Simulation summary

crystal & symmetry & case & functional & volume [Å³ per atom] \\
\hline
PbAg$_{2}$SrCl$_{6}$ & R$\bar{3}$, no. 148 & - & DFT-LDA & 25.6 \\
InB$_{3}$P$_{2}$As$_{2}$ & P3m1, no. 156 & - & GGA-PBEsol & 15.5 \\
Rh$_{2}$AuTi$_{3}$ & P4/mmm, no. 123 & - & r²SCAN & 15.5 \\
Sn$_{2}$CuCo & P$\bar{3}$m1, no. 164 & - & GGA-PBEsol & 17.3 \\
SrCo2GeP & I4mm & - & MACE-MPA-0 (machine-learned potential) & 17.5 \\
LiNbO3-type ZnTiO3 & R3c & -3% uniaxial strain along [0001] & PET-OMAD-S+D3(BJ) (machine-learned potential) & 9.9 \\
BeCdSi2Bi4 & I-4 & - & SG4 & 29.6 \\
CdAgKSeS & P$\bar{1}$, no. 2 & - & r²SCAN & 27.8 \\